Simulation summary

crystal, space group, system, theory, remark, result, measured
Al₂BeSiO₆, Pmna, (011) surface, DFT (r2SCAN), -, surface energy 1.7 J/m2, -
Al₈ZnPd₄Ni₆Hf, I-4, -, DFT (r2SCAN), -, density 7.78 g/cm³; energy above competing phases 82 meV/atom; cohesive energy 4.70 eV/atom; states at Fermi level 0.36 per eV per atom, -
Pt₈Sn intermetallic, P-31m, -, DFT (r2SCAN), -, net magnetic moment 0.0 μB/atom, -
KB₄O₆, R-3, -, DFT (r2SCAN), -, bulk modulus 50 GPa, -
Fe₂VAl intermetallic, R3m, -, DFT (r2SCAN), -, volume 11 Å³/atom, -
Si2SeS3, P21/c, -, "the study of doping limits (r²SCAN+rVV10, against HSE06's band edges)", -, n-type doping limit below the conduction-band bottom -0.04 eV, -
Rb2YHfO3N, Cmce, -, r²SCAN+rVV10, -, shear modulus 58 GPa; Young's modulus 147 GPa, -
bismuth gold sulfide BiAuS₂, Pnma, "neutral sulfur vacancy, μ_S at the S-rich limit", HSE06+D3, -, formation energy 1.2 eV, -
ZnBeGeSiAs₄, I-4, -, hybrid DFT (HSE06), -, calculated least direct gap 1.74 eV; calculated band gap with spin-orbit coupling 1.31 eV; density 4.76 g/cm³; energy above competing phases 10 meV/atom, -
Al₄Ba₃Sb₂Si₄O₂₂, P-3, -, DFT (r2SCAN), -, volume 15 Å³/atom, -
Sr₂Cu₂Ga intermetallic, Immm, -, DFT (r2SCAN), -, formation energy -0.2 eV/atom, -
Mg2HgCdS4, I-42m, -, DFT (r2SCAN), -, density 4.22 g/cm³; energy above competing phases 27 meV/atom; cohesive energy 3.17 eV/atom, -
La₅CaSi₁₂ON₂₁, P1, -, "r²SCAN+U, at the ground state's structure", -, estimated depth of Ce³⁺'s 5d level below the conduction band 0.71 eV, -
alpha-thallium metal, -, -, DFT (r2SCAN), -, formation energy 0.0 eV/atom, -
Ga₅V₄O₁₆(PO₄)·H₂O, P1, -, a fit to the RPA's screening (on r²SCAN's bands), -, inverse range of the screening 1.21 Å⁻¹, -
Sn₂Pb₃Nb₃Ti₆K, C2/m, -, r²SCAN+rVV10, -, shear modulus 21 GPa; Young's modulus 55 GPa, -
WO3, Fd-3m, -, r²SCAN+U, -, shear modulus 111 GPa; Young's modulus 262 GPa, -
N₃H₁₂MgZn₄Ga₂F₁₅, C2, -, DFT (r2SCAN), -, hole self-trapping energy 1.90 eV; depth of the self-trapped hole's level 3.83 eV, -
gallium orthoarsenate, P2/c, -, hybrid DFT (HSE06), -, calculated least direct gap 5.41 eV, -
sodium copper zinc phosphide Na₄Cu₆ZnP₁₆, I-43m, -, DFT-PBEsol, -, volume 17 Å³/atom, -
MgGeO3, C2/m, -, DFT (r2SCAN), -, formation energy -2.3 eV/atom, "MgGeO3 (phase not stated): formation enthalpy = -1208.3 kJ/mol, or -2.5046 eV/atom (298 K)"
Ge5SeS4, C2/m, -, HSEsol, -, density 4.85 g/cm³; energy above competing phases 119 meV/atom, -
titanium niobium molybdenum nitride TiNbMoN₃, R3, -, DFT (r2SCAN), -, bulk modulus 336 GPa, -
potassium bismuth oxide KBiO₂, C2/c, (010) surface, DFT (r2SCAN), -, ionization energy 4.0 eV, -
Ca5(PO4)3F, P63/m, -, DFT (r2SCAN), -, net magnetic moment 0.0 μB/atom, -
ordered Li₂Cd₀.₅Zn₀.₅In₂Se₂S₃, P2₁/m, (001) surface, r²SCAN+rVV10, -, semilocal ionisation energy 6.93 eV; semilocal electron affinity 5.07 eV, -
Zn12Sn5Si7N24, P1, (2-10) surface, r²SCAN+rVV10, may be polar, surface energy 2.0 J/m2, -
MnHgTe₃O₁₂, P2, -, DFT (r2SCAN), -, formation energy -1.1 eV/atom, -
Ac₃GeTe₂, I4/mmm, -, r²SCAN+rVV10, -, formation energy -1.6 eV/atom, -
IrPd21Ge8Te6, Cm, (001) surface, DFT (r2SCAN), -, surface energy 0.3 J/m2, -
barium bismuth oxide Ba₂Bi₂O₅, Pnnm, "element: O, temperature: 1200, vacancies: 2", "PET-MAD corrected by r²SCAN+U, by classical dynamics", from a line fitted to a curved Arrhenius plot, "activation energy of O's diffusion with 2% of its sites empty, in dynamics under a potential corrected by DFT 1.01 eV", -
Au₃InSn intermetallic, Pmmn, -, DFT (r2SCAN), -, formation energy -0.1 eV/atom, -